Task: estimate the optPBE-vdW result for ordered Sn1.5Si1.5Pb [No. 156] ((10-10) in-plane biaxial strain of +1%) (remark: doubtful: the k-mesh, or the interpolation on it, may be too coarse).
Answer: average in-plane normal stress (+ tensile, − compressive) 0.717 GPa

Task: estimate the SG4 result for Hg2Zn4S3Te3 [P3m1].
Answer: softest optical mode frequency at q = 0 (negative if unstable) 11.19 cm^-1

Q: What does vdW-DF-cx give for Al4NbZr [No. 191]?
A: The near-Fermi-level density of states (DOS, window half-width ≈ 0.4 eV) is 0.739 states/eV per atom and the frequency of the highest optical mode at Γ in the computed cell is 396.4 cm^-1.

Task: estimate the HSE06+D3(BJ) result for Pt2TiSe6 [No. 164] (at 8 GPa).
Answer: volume 18 Å3/atom